DFT results

formula; system; method; remark; NQCC C_Q for ¹⁷O [MHz]
amorphous indium gallium zinc oxide with an atomic ratio of In:Ga:Zn = 4:2:3; O atom (bonded to 1 In, 1 Ga and 2 Zn at 1.85 to 2.29 Å), defect-free quenched configuration #4; LAK on r2SCAN geometries; "such values missed their lab check; a learned potential made the glass; the sign means little, as η is near 1"; 1.98